Simulation summary

We ran G0W0 with spin-orbit coupling on BaRh2Si9 (space group C2/c) and found that its computed band-gap energy is 0.4 eV. When CaBe13 (space group Fm-3c, no. 226) is calculated with r²SCAN, the highest Γ-point phonon frequency without LO–TO splitting is 717 cm-1, the frequency of the lowest-lying optical mode is 217 cm-1 and the RMS phonon frequency is 505 cm-1. We ran r²SCAN on ordered CuGa0.5Al0.5S2 (space group I-4, no. 82) and found that its bulk modulus B is 87 GPa. When a (11-20) slab of Zn3BeS4 (space group R3m, no. 160) is calculated with r2SCAN+rVV10, the surface formation energy is 0.6 J/m2. We ran r²SCAN on a (0001) slab of HgP (space group R-3m, no. 166) and found that its surface formation energy is 0.1 J/m2. When TlSbO3 (space group R-3) is calculated with G0W0 with the Bethe-Salpeter equation (from r2SCAN) (remark: estimated for the indirect exciton, with the direct one at 3.89 eV), the computed optical bandgap at the G0W0/BSE level is 3.60 eV. When Al2SiTe (space group I-42d, no. 122) is calculated with r²SCAN, the max. principal κL (300 K, BTE, r2SCAN) is 16.28 W m⁻¹ K⁻¹ and the lattice thermal conductivity enhancement on isotopic purification at room temperature (r2SCAN) is 5.11 %. We ran r²SCAN on a (100) slab of Na6HgBi5 (space group Cmmm, no. 65) and found that its electron work function is 3.4 eV.